RPBE//r²SCAN+rVV10 gives the reaction Zn* + 2 F* + 2 iPrOH(g) → Zn vacancy + Zn(OiPr)2(g) + 2 HF(g) at a top Zn atom (originally bonded to 5 F) on ZnF2(110) facet (1.65 nm² surface cell) (remark: r2SCAN+rVV10 missed its lab check on which materials etch) an overall reaction energy per atom removed of 2.66 eV.
ωB97M-V//r²SCAN+rVV10 gives the reaction Hf* + 4 F* + 2 Htfac(g) → Hf vacancy + HfF2(tfac)2(g) + 2 HF(g) (tfac = trifluoroacetylacetonate) at a top Hf atom (originally bonded to 6 F; already out on the surface, 6.3 Å from its lattice site) on fluorinated m-HfO2(-111) with 18.3 F/nm² (reconstructed surface, 1.31 nm² cell) (remark: r2SCAN+rVV10 missed its lab check on which materials etch; the surface has many rebuilt forms, and lower ones may exist; the surface is metastable, as it has a lower form) an overall reaction energy per atom removed of 1.87 eV.